DFT results

Within r²SCAN, YRhSb2 (P4/nmm) is found to have a mean Bader basin volume (Y) of 16.0 Å³, a mean Bader basin volume (Rh) of 19.6 Å³ and a mean Bader basin volume (Sb) of 28.2 Å³.

Zr4ZnP (P4/mcc) was studied in r²SCAN, where its mean Bader basin volume (Zr) equals 18.7 Å³, its mean Bader basin volume (Zn) equals 20.3 Å³ and its mean Bader basin volume (P) equals 20.3 Å³.

Mg2RhIr (Fm-3m) was studied in r²SCAN, where its mean Bader basin volume (Mg) equals 4.9 Å³, its mean Bader basin volume (Rh) equals 22.3 Å³ and its mean Bader basin volume (Ir) equals 26.9 Å³.

SrRhIrGa2 (I-4m2) was studied in r²SCAN, where its mean Bader basin volume (Sr) equals 17.9 Å³, its mean Bader basin volume (Rh) equals 20.9 Å³, its mean Bader basin volume (Ir) equals 24.2 Å³ and its mean Bader basin volume (Ga) equals 16.5 Å³.

Within r²SCAN, YTaRu2 (P4/mmm) is found to have a mean Bader basin volume (Y) of 14.1 Å³, a mean Bader basin volume (Ta) of 13.6 Å³ and a mean Bader basin volume (Ru) of 21.3 Å³.

Within r²SCAN, KLi2SnF8 (P-1) is found to have a mean Bader basin volume (K) of 19.7 Å³, a mean Bader basin volume (Li) of 3.2 Å³, a mean Bader basin volume (Sn) of 9.2 Å³ and a mean Bader basin volume (F) of 15.7 Å³.

CoSn4 (Ccce) was studied in r²SCAN, where its mean Bader basin volume (Co) equals 14.6 Å³ and its mean Bader basin volume (Sn) equals 24.3 Å³.

Within r²SCAN, Ta3GeB (Cmcm) is found to have a mean Bader basin volume (Ta) of 14.8 Å³, a mean Bader basin volume (Ge) of 18.7 Å³ and a mean Bader basin volume (B) of 11.9 Å³.

SrMo2Ge2C (P4/mmm) was studied in r²SCAN, where its mean Bader basin volume (Sr) equals 17.4 Å³, its mean Bader basin volume (Mo) equals 15.5 Å³, its mean Bader basin volume (Ge) equals 21.5 Å³ and its mean Bader basin volume (C) equals 12.2 Å³.

Tl2MgUSe4 (P2/m) was studied in r²SCAN+rVV10, where its mean Bader basin volume (Tl) equals 30.2 Å³, its mean Bader basin volume (Mg) equals 6.5 Å³, its mean Bader basin volume (U) equals 20.7 Å³ and its mean Bader basin volume (Se) equals 33.3 Å³.

K2P2S6 (Immm) was studied in r²SCAN+rVV10, where its mean Bader basin volume (K) equals 21.8 Å³, its mean Bader basin volume (P) equals 10.1 Å³ and its mean Bader basin volume (S) equals 31.3 Å³.

Within r²SCAN, Pd3Cu2Zn (P4/mmm) is found to have a mean Bader basin volume (Pd) of 15.9 Å³, a mean Bader basin volume (Cu) of 11.0 Å³ and a mean Bader basin volume (Zn) of 10.8 Å³.

Within r²SCAN+rVV10, EuSnBr4 (R-3m) is found to have a mean Bader basin volume (Eu) of 21.0 Å³, a mean Bader basin volume (Sn) of 24.1 Å³ and a mean Bader basin volume (Br) of 40.1 Å³.

Tl2Pu2HfSe6 (C2/m) was studied in r²SCAN+rVV10, where its mean Bader basin volume (Tl) equals 31.9 Å³, its mean Bader basin volume (Pu) equals 21.5 Å³, its mean Bader basin volume (Hf) equals 13.6 Å³ and its mean Bader basin volume (Se) equals 34.4 Å³.

Ti4WIr3 (I4/mmm) was studied in r²SCAN, where its mean Bader basin volume (Ti) equals 9.0 Å³, its mean Bader basin volume (W) equals 19.4 Å³ and its mean Bader basin volume (Ir) equals 21.6 Å³.

SrMgBi2 (P4/nmm) was studied in r²SCAN+rVV10, where its mean Bader basin volume (Sr) equals 21.5 Å³, its mean Bader basin volume (Mg) equals 7.9 Å³ and its mean Bader basin volume (Bi) equals 48.5 Å³.

Within r²SCAN+rVV10, Ba2TeSe4 (P2_1/m) is found to have a mean Bader basin volume (Ba) of 27.5 Å³, a mean Bader basin volume (Te) of 27.4 Å³ and a mean Bader basin volume (Se) of 35.2 Å³.

Within r²SCAN+rVV10, KTl2InBr4 (P2/m) is found to have a mean Bader basin volume (K) of 21.7 Å³, a mean Bader basin volume (Tl) of 33.1 Å³, a mean Bader basin volume (In) of 31.6 Å³ and a mean Bader basin volume (Br) of 41.2 Å³.

Within r²SCAN+rVV10, Ag2CdSnS4 (Pm) is found to have a mean Bader basin volume (Ag) of 22.6 Å³, a mean Bader basin volume (Cd) of 19.9 Å³, a mean Bader basin volume (Sn) of 19.4 Å³ and a mean Bader basin volume (S) of 27.6 Å³.

La3Pd4In2 (C2/m) was studied in r²SCAN, where its mean Bader basin volume (La) equals 23.3 Å³, its mean Bader basin volume (Pd) equals 24.0 Å³ and its mean Bader basin volume (In) equals 24.3 Å³.

Within r²SCAN+U, VSb4O12 (P1) is found to have a mean Bader basin volume (V) of 7.1 Å³, a mean Bader basin volume (Sb) of 9.1 Å³ and a mean Bader basin volume (O) of 13.4 Å³.

Ta4Nb5W (P4/mmm) was studied in r²SCAN, where its mean Bader basin volume (Ta) equals 18.7 Å³, its mean Bader basin volume (Nb) equals 16.6 Å³ and its mean Bader basin volume (W) equals 20.0 Å³.

Within r²SCAN+rVV10, NpSb3S6 (P2_1/m) is found to have a mean Bader basin volume (Np) of 19.9 Å³, a mean Bader basin volume (Sb) of 23.3 Å³ and a mean Bader basin volume (S) of 26.4 Å³.

Within r²SCAN, Sc2Mg2Cu3 (R-3m) is found to have a mean Bader basin volume (Sc) of 12.2 Å³, a mean Bader basin volume (Mg) of 8.1 Å³ and a mean Bader basin volume (Cu) of 27.8 Å³.